r²SCAN with HSE06 band edges predicts that iridium replacing silicon in 3C-SiC (remark: such peaks were too low in GaN) has a free-to-bound emission peak (radiative hole capture, initial q = 0) of 1.74 eV.
PBEsol on HSE06 geometries gives germanium replacing nitrogen in GaN (charge +2, spin 3/2, about C3v symmetry, nucleus: Ga with 3 N at 1.90 Å and 1 Ge at 2.39 Å, 2.39 Å from the atom with the most spin, mean of 3 alike) (remark: the isotropic part lacks core polarization) an A$_{iso}$(⁶⁹Ga) of -3.93 MHz and a dipolar hyperfine coupling T(⁶⁹Ga) (A∥ = A$_{iso}$ + 2T) of 16.5 MHz.
optB88-vdW//rev-vdW-DF2 gives the conversion of surface-bound AlH₃F and RuF₄ into surface-bound RuHF₄ and AlH₂F on Ru(0001) (remark: this method puts whole depositions too far uphill) an energy of reaction with all species adsorbed separately of 0.46 eV.
DD-PBE0 on HSE06 geometries predicts that a vacancy of P in zinc-blende GaP (F-43m) (charge +2, spin 1/2, about C3v symmetry, nucleus: Ga with 4 P at 2.35 to 2.39 Å, 3.66 Å from the atom with the most spin, mean of 3 alike) (remark: this charge is never the stable one) has a spin-up minus spin-down electron count in the atom's Voronoi cell of 0.005 electrons.
rev-vdW-DF2 gives *SiH$_{3}$ → *SiH$_{2}$ + *H over Mo(110) (remark: not checked against measurements) an energy of reaction with all species adsorbed separately of -0.40 eV.
rev-vdW-DF2 predicts that AlCl adsorbed on the Rh (111) facet has a change in zero-point energy upon adsorption of 0.04 eV, a net atoms-in-molecules (AIM) charge of the adsorbate of 1.13 e, a change in work function due to adsorption of one adsorbate per 1.01 nm² of 0.31 eV and a highest adsorbate normal-mode frequency (harmonic approximation) of 569 cm^-1.
a collision-limit estimate on r²SCAN-D4//PBE0-D3(BJ) predicts that the gas-phase reaction ScCl2(NH2) → ScCl2 + NH2 (remark: not checked against measurements) has a log10 of the upper-bound first-order rate constant (s⁻¹) in the high-pressure limit at 200 °C of -27.7, a log10 of the upper-bound first-order rate constant (s⁻¹) in the high-pressure limit at 300 °C of -19.7 and a log10 of the upper-bound first-order rate constant (s⁻¹) in the high-pressure limit at 400 °C of -14.2.
transition-state theory on ωB97M-V//r²SCAN+rVV10 predicts that the reaction [C2H5S2]* + MoO2Cl2 → Cl* + [C2H5S2]MoO2Cl at a full inhibitor layer of 1,2-ethanedithiol (bound by ethanedithiol + OH* → C2H5S2* + H2O; 2.7 per nm²) on amorphous Al$_{2}$O$_{3}$ with 7.2 OH/nm² (1.11 nm² supercell, gas pressure 10 Pa) (remark: not checked against measurements; in the adsorbed product the ligand only bridges to the surface; one patch of a glass that a learned potential made; the separated products may be too high; the slab has a lower form; with estimated vibrations) has an E$_{a}$ for desorption of the gaseous product (Arrhenius, 400 °C) of 1.22 eV and a decadic logarithm of the rate constant for release of the gaseous product from the surface in s⁻¹ at 400 °C of 10.9.
DD-PBE0 on HSE06 geometries predicts that iron replacing silicon in sinoite (Si$_{2}$N$_{2}$O) (charge 0, spin 2, about C1 symmetry, nucleus: Fe with 1 O at 1.77 Å and 3 N at 1.81 to 1.88 Å, part of the defect and with the most spin) (remark: transition-metal guests' couplings missed their lab check; the orbital term is left out, and may be large) has an A$_{iso}$(⁵⁷Fe) of -15.7 MHz and a ⁵⁷Fe dipolar hyperfine parameter A$_{dip}$ (A∥ = A$_{iso}$ + 2A_dip) of 1.96 MHz.
ωB97M-V//ωB97X-D3(BJ) gives the gas-phase dissociative electron attachment e⁻ + CuH(hfac) → CuH + hfac⁻ (hfac: hexafluoroacetylacetonato) (remark: not checked against measurements) an E$_{th}$ (thermochemical, 0 K) of -1.27 eV.
LAK on r²SCAN geometries gives an In atom (bonded to 6 O; 2.75 Å from the defect) at interstitial H (charge +1; as a hydroxyl; nearest metals Zn at 2.4 Å, In at 2.7 Å, In at 2.9 Å, In at 2.9 Å and In at 2.9 Å) in In-Ga-Zn oxide (amorphous, 5:1:3 metal atomic ratio) (remark: such values missed their lab check, which had only other elements; a learned potential made the glass; includes a lasting rearrangement of the glass) a ¹¹⁵In quadrupole coupling C_Q (eQV_zz/h) of 244 MHz.
optB88-vdW//r²SCAN+rVV10 predicts that the reaction O-H* + HfI4 → O-HfI3* + HI at a full inhibitor layer of bis(dimethylamino)dimethylsilane (bound by SiMe2(NMe2)2 + H* → SiC4H12N* + C2H7N; 1.7 per nm²) on amorphous HfO$_{2}$ with 6.7 OH/nm² (1.19 nm² supercell) (remark: not checked against measurements; an unconfirmed saddle; one patch of a glass that a learned potential made; other bonds change too) has a transition-state energy relative to the separated reactants of -0.92 eV and a change in transition-state energy due to the inhibitor (inhibited − uninhibited, most favorable site on each) of 1.05 eV.
transition-state theory on rev-vdW-DF2//r²SCAN+rVV10 (no better than guessing on published processes) predicts that the initial uptake of MoO2Cl2 after the inhibitor butanoic acid (100 Pa; a full layer wherever it stays) on bare Mo(110) vs. amorphous Si$_{3}$N$_{4}$ (4.3 nm⁻² NH$_{2}$, 4.3 nm⁻² NH) (partial pressure of the precursor: 10 Pa) (remark: this method missed its lab check on sticking probabilities; first steps on ideal surfaces, not a film's selectivity; one patch of a glass that a learned potential made; the slab has a lower form; this approach missed its lab check on selectivity) has a log10(R_Mo(110)/R_Si$_{3}$N$_{4}$) for uptake at 250 °C of 6.6.
r²SCAN on HSE06 geometries predicts that the aluminum–vacancy complex (Al$_{Ti}$–Vac$_{O}$) in rutile (TiO$_{2}$) (charge 0, spin 1/2, about C1 symmetry, nucleus: Ti with 6 O at 1.86 to 2.04 Å, 2.8 Å from the atom with the most spin) (remark: not checked against measurements) has a nuclear quadrupole coupling constant C$_{Q}$ of ⁴⁷Ti of 27.3 MHz.
optB88-vdW//rev-vdW-DF2 gives CH3CNHCH2 adsorbed on Ni/Si-terminated NiSi(111) (remark: the same calculation in rev-vdW-DF2 missed its lab check) a ΔE$_{f}$ (vs. CH$_{4}$(g), NH$_{3}$(g), H$_{2}$(g)) of 2.26 eV.
r²SCAN+rVV10 gives one Se atom on free-standing monolayer h-BN with a divacancy (remark: r2SCAN+rVV10 missed the one such barrier measured; bonds of the sheet break open) an energy of the membrane-crossing transition state relative to the separated atom and sheet of -5.63 eV and an energy relative to an adatom on the pristine sheet (at the transition state for passing through) of -5.19 eV.
PBE0-D3(BJ)//ωB97X-D3(BJ) gives the gas-phase dissociative electron attachment e⁻ + Ru(EtCp)Et → RuEt⁻ + EtCp (remark: not checked against measurements) an E$_{th}$ (thermochemical, 0 K) of 3.48 eV.
HSE06 on r²SCAN+rVV10 geometries gives zinc-blende AlN co-doped with 8.33% Be on the cation sublattice and 8.33% O on the anion sublattice (fully relaxed, single Al$_{44}$Be$_{4}$N$_{44}$O$_{4}$ SQS) (remark: not checked against measurements) a valence-band maximum relative to that of the wurtzite phase, aligned at the anions of -0.16 eV and a ΔCBM vs. wurtzite, anion alignment of -1.31 eV.
r2SCAN gives layered hexagonal (held flat) Al0.67Sc0.33N with La on 12.5% of the cation sites (stress-free, one quasi-random Al26Sc16La6N48 cell) (remark: not checked against measurements) a unit-cell dimension a of 3.602 Å and a unit-cell parameter c of 4.378 Å.
ωB97X-D3(BJ) predicts that gaseous SiMe(OEt)2⁻ (singlet, anion of: diethoxo(methyl)silicon) has a central atom–ligand distance d(Si–C) of 1.941 Å, a central atom–ligand distance d(Si–O) of 1.755 Å, a smallest C–Si–O bond angle of 94 °, a widest angle at silicon between Si–C and Si–O bonds of 100 ° and a θ(O–Si–O) of 101 °.
PBE0-D3(BJ)//ωB97X-D3(BJ) predicts that the gas-phase dissociative ionization e⁻ + CF3SO3H → CF3SO2⁺ (as loosely held pieces) + OH + 2 e⁻ (parent molecule: trifluoromethanesulfonic acid) (remark: not checked against measurements) has an E$_{th}$ (thermochemical, 0 K) of 13.22 eV.
r²SCAN+rVV10 with HSE06 band edges gives lead replacing boron in hexagonal BN (growth conditions chosen to minimise the dopant's formation energy, chemical potentials of 0 eV (Pb) and -1.77 eV (B) referenced to the elements) (remark: not converged with the cell's size; not checked against measurements) a ΔE$_{f}$(q = +1) with the Fermi energy at the VBM of 6.05 eV, a ΔE$_{f}$(q = -1) with the Fermi energy at the VBM of 9.26 eV, a ΔE$_{f}$(q = -2) with the Fermi energy at the VBM of 14.94 eV and a defect formation energy E^f for a mid-gap Fermi level of 6.50 eV.
r2SCAN predicts that heavily molybdenum-doped In$_{2}$O$_{3}$ (Ia-3) with 6.25% indium-site substitution (1.9×10²¹ cm⁻³) (ordered array of neutral impurities, 6 nearest-neighbor O, pure host's r2SCAN lattice, local symmetry -3, spin-orbit coupling neglected) (remark: not checked against measurements; another form is close in energy, and other methods may prefer it; dopant states pin the Fermi level, so the carrier count is an estimate) has a lowest majority-spin CBM sublevel shift (doped minus undoped) of 0.088 eV, a spectral weight (lowest level of the split CB edge, majority spin) of 88 %, a doping-induced shift of the second-lowest sublevel of the split conduction band edge (majority spin) of 0.581 eV and a spectral weight of the second-lowest level into which the conduction band edge splits (majority spin) of 9 %.
r²SCAN-D4//ωB97X-D3(BJ) predicts that the gas-phase dissociative ionization e⁻ + Al(OAc)3 → Al(OAc)2⁺ + OAc + 2 e⁻ (remark: not checked against measurements) has an E$_{th}$ (thermochemical, 0 K) of 11.13 eV.